bare, distorted (100) surface of cubic TaN, surface Ta atom (bonded to 5 N, and to Cl of the adsorbate; 0.6 Å below the adsorbate-free surface's top heavy atom; one of 3 alike) beside reacted InCl3 (split into Cl2In (on Ta) and Cl (on Ta)), adsorbed at a surface density of 0.65 × 10¹⁴ per cm²
functional: r²SCAN on r²SCAN+rVV10 geometries
remark: the thin slab distorts; the surface is metastable, as it has a lower form; other products may be lower
ground-state q_Bader(Ta): 1.97 e
final-state partial charge on Ta from Bader analysis, including the charge of the core hole: 1.46 e
spread of initial-state Ta 4f7/2 binding-energy shifts over like sites (maximum minus minimum): 0.12 eV